DFT results

Compound & Symmetry & Case & Method & Remark & Result \\
\hline
amorphous W$_2$N with one tungsten atom removed & - & mean over sites & PBEsol on r2SCAN geometries & not checked against measurements; a learned potential made the glass; sites were chosen for an easy hop of the host's atom & vacancy migration energy by exchange with an adjacent W atom 1.58 eV \\
NiSi (nickel monosilicide) & Pnma, #62 & MnP-type structure, axes b < a < c, in biaxial tension in (010), equal strains in the plane, free along its normal & DFT-PBEsol & not well converged with the k-mesh, so an early peak may not be real; past the peak, where the crystal may have given way & in-plane Cauchy stress (σ$_1$ + σ$_2$)/2 under 3% biaxial strain 2.56 GPa \\
aqueous-phase ligand substitution step [RuO(H$_2$O)$_5$]²⁺ + H$_2$O$_2$ ⇄ [Ru(HO$_2$)(OH)(H$_2$O)$_4$]²⁺ + H$_2$O & - & ligand, in any protonation state: peroxide & PBE0-D3(BJ)/SMD//B3LYP-D4 with no outer waters & not checked against measurements, and ωB97M-V/SMD's mean absolute error on binding constants is 8.1 log units & log K at 25 °C 4.0 \\
bare Rh(111) & - & surface Rh atom (bonded to 9 Rh, and to O of the adsorbate; 0.1 Å above the adsorbate-free surface's top heavy atom) beside intact adsorbed acetic acid, coverage 1.01 per nm² & r2SCAN+rVV10 & - & d$_{min}$(Rh–Rh) 2.70 Å; upper end of the Rh–Rh bond-length range 2.72 Å; Rh(surface)-O(adsorbate) bond distance 2.12 Å \\
TiN(001)–amorphous HfO$_2$–TiN(001) junction with O added at an areal density of 5.2 nm⁻² & - & O vacancy (2.1 Å into the amorphous HfO2 from the electrode's outer plane; nearest its centre are O at 2.3 Å, Ti at 2.4 Å and O at 2.5 Å) in a stack & PBEsol on r2SCAN geometries & atoms' shifts narrowly missed their lab check; one small model of the interface; the stack has a lower, rebuilt form & defect-induced O 1s BE shift in the initial-state approximation (one atom, 2.3 Å from the defect center) 0.23 eV; defect-induced Ti 2p BE shift in the initial-state approximation (one atom, 2.4 Å from the defect center) -0.05 eV; defect-induced O 1s BE shift in the initial-state approximation (one atom, 2.5 Å from the defect center) 0.24 eV; defect-induced Hf 4f BE shift in the initial-state approximation (one atom, 2.5 Å from the defect center) -0.07 eV; defect-induced N 1s BE shift in the initial-state approximation (one atom, 2.8 Å from the defect center) 0.21 eV; defect-induced O 1s BE shift in the initial-state approximation (one atom, 2.9 Å from the defect center) 0.09 eV \\
gas-phase reaction Rh(EtCp)(chd) → Rh(cyclo[CH2CHCHCHCHCH])(EtCp) + H & - & chd: 1,3-cyclohexadiene & a collision-limit estimate on ωB97M-V//PBE0-D3(BJ) with Lindemann falloff & not checked against measurements & log10(k$_{max}$ / s⁻¹) at 300 °C in 100 Pa N$_2$, with k$_{max}$ an upper bound on the rate constant -13.6 \\
a-SiO$_2$ with 4.1 F/nm² & - & ligand transfer F* + SiCl2(CH3)2 → Cl* + SiFCl(CH3)2, which hands Cl to a top Si atom (originally bonded to 3 O and 1 F), 1.45 nm² cell & transition-state theory on r2SCAN+rVV10 & this method missed its lab check on barriers; one patch of a glass that a learned potential made & log10 of the rate per vacant site in s⁻¹ for barrier crossing from the gas phase, 1 Torr and 150 °C -16.6; log10 of the rate per vacant site in s⁻¹ for barrier crossing from the gas phase, 1 Torr and 250 °C -13.4; log10 of the rate per vacant site in s⁻¹ for barrier crossing from the gas phase, 1 Torr and 350 °C -11.2; lg(k/s⁻¹) at 150 °C, reactant already adsorbed -10.6; lg(k/s⁻¹) at 250 °C, reactant already adsorbed -6.4; lg(k/s⁻¹) at 350 °C, reactant already adsorbed -3.5 \\
HfZrO$_4$ (HZO) & Pc, #7 & complex of the hydrogen interstitial and a fluorine-on-oxygen substitution ($\mathrm{H_{i}}$–$\mathrm{F_{O}}$), polar orthorhombic phase, Hf and Zr in alternate (001) planes, charge -1, spin 1/2, on the O site with 1 Hf and 2 Zr at a mean 2.11 Å, about C1 symmetry, nucleus: Zr with 6 O at 2.12 to 2.48 Å, 1 F at 2.15 Å and 1 H at 2.16 Å, with the most spin & r2SCAN on HSE06 geometries & hardly checked against measurements for such a metal; this charge is never the stable one; much of the isotropic part may be the PAW potential's error; the isotropic part is numerically unsure by about 3 MHz; the orbital term is left out, and may be large; the isotropic part lacks core polarization; in a test radical the isotropic part was over 25% off the all-electron value & a$_{iso}$(⁹¹Zr) 19.1 MHz \\
In$_2$O$_3$ with an amorphous structure & - & In atom (with a share of the trapped electrons; neighbours O at 2.14, 2.14, 2.16 and 2.45 Å; nearest metal In at 2.88 Å; 3.1 Å from the defect) at interstitial H (charge -1; as a hydroxyl; nearest metals In at 2.4 Å, In at 2.5 Å, In at 2.6 Å, In at 2.8 Å and In at 3.1 Å) & LAK ΔSCF on r2SCAN geometries & not checked against measurements; a learned potential made the glass; the structure isn't a minimum in HSE06; metals trap two of the electrons, and in HSE06 such forms are almost never as stable as charge +1; includes a lasting rearrangement of the glass; without the cell's charged background, about 0.2 eV higher per unit of positive charge & indium 3d core-level binding energy minus its mean value in the film without defects 0.01 eV \\
the reaction SiClI* → SiI* + Cl* on Ni-terminated δ-Ni2Si(100) (axes b < a < c) & - & - & harmonic transition-state theory on r2SCAN+rVV10//rev-vdW-DF2 & the same calculation in rev-vdW-DF2 missed its lab check on barriers; a bond is so stretched that an adsorbate may be little more than its pieces & log10 of the reverse rate constant in s⁻¹ at 300 °C, per site at unit coverages 6.6 \\
slab model of the antipolar orthorhombic Pbca ZrO$_2$ (211) surface (free-standing, 5 cation layers) & - & indexed on a 10.1 × 5.3 × 5.1 Å cell, with 4 H2O taken up on each face per 91 Å² cell & one-shot HSE06 on r2SCAN+rVV10 orbitals and geometries & the same calculation in r2SCAN+rVV10 missed its lab check & surface formation energy (mean of both faces, relative to the crystal and free H2O at 0 K) 0.35 J/m^2; binding energy per adsorbed H$_2$O relative to the pristine film (negative for favorable binding) -1.136 eV \\
calcium-doped ZrO$_2$, monoclinic P21/c polymorph, 9.38% cation-site substitution, 4.69% of O sites vacant as compensation & - & stress-free, one quasi-random Zr29Ca3O61 cell & DFT (LDA) & not checked against measurements; the polar phase is strongly distorted & energy difference from the polar Pca2_1 phase, E − E(Pca2_1) -21.5 meV per formula unit \\